First-principles data

DFT-r2SCAN gives V3Mo2Cr4 [P-3m1] (at 10 GPa) a DOS within ~0.2 eV of E_F of 0.517 states/eV per atom.
DFT-HSE06 gives orthorhombic LaTaN2O [Fmmm] ((001) biaxial strain, ε = -1.5%) a unit-cell parameter a of 7.768 Å, a cell length b of 7.882 Å, a c-axis length of 8.316 Å, a mass per unit volume of 9.493 g cm⁻³, a mean nearest-neighbor separation of 2.127 Å and a min. Ta–1NN distance of 2.009 Å.
DFT-PBEsol predicts that tetragonal InTiTe2 [P4/mmm] has a cell volume per atom of 26.0 Å^3/atom.
DFT-r2SCAN predicts that MgLaIrGe2 [I-4m2] has a unit-cell parameter a of 4.202 Å, a c-axis length of 11.14 Å, a mass per unit volume of 8.454 g cm⁻³, a mean nearest-neighbor separation of 2.710 Å, a min. Ge–1NN distance of 2.576 Å and a maximum first-shell Ge–neighbour separation r_max of 2.580 Å.